Computed values

MACE-MPA-0 (machine-learned potential) run on Zr2FeRh (Fm-3m) finished: energy of formation = -0.45 eV per atom
PBEsol run on CaSnCd2O4 (Aem2) finished: energy of formation = -1.58 eV per atom
MACE-MPA-0+D3(BJ) (machine-learned potential) run on NbOBr2 (C2/m) finished: energy of formation = -1.78 eV per atom
PBEsol run on PbSn2HgS4 (Cmmm) finished: energy of formation = -0.37 eV per atom
HSE06 run on CuAl2-type Ta2Ni (I4/mcm) (remark: doubtful: it includes the strain energy of another functional's geometry) finished: energy of formation = -0.21 eV per atom
r2SCAN+rVV10 run on Sn5Si2C7 (R3m) finished: energy of formation = 0.75 eV per atom
rVV10 run on Ta2Se5 (Pmmn) finished: energy of formation = -0.39 eV per atom
SCAN+rVV10 run on Os2BC3 (Fmm2) (remark: doubtful: it includes the strain energy of another functional's geometry) finished: energy of formation = 0.53 eV per atom
PET-OMat-S (machine-learned potential) run on MnNi2As (P4/mmm) finished: energy of formation = -0.16 eV per atom
r2SCAN run on PtIr4Al5 (P4/m) finished: energy of formation = -1.02 eV per atom
RPA@r2SCAN run on TaNiGa (Cmcm) finished: energy of formation = -0.30 eV per atom
r2SCAN run on Cd2Ge3O8 (C2/m) finished: energy of formation = -1.72 eV per atom
LDA run on ordered MgS0.2Se0.2Te0.6 (R3m) (remark: doubtful: it includes the strain energy of another functional's geometry) finished: energy of formation = -1.03 eV per atom
rev-vdW-DF2 run on Mg2Au2Ga (Fdd2) (remark: doubtful: it includes the strain energy of another functional's geometry) finished: energy of formation = -0.41 eV per atom
AM05 run on LaPtGe2Si (I4mm) finished: energy of formation = -0.84 eV per atom
LDA run on RhNiSi3Ge (P2/m) (remark: doubtful: it includes the strain energy of another functional's geometry) finished: energy of formation = -0.40 eV per atom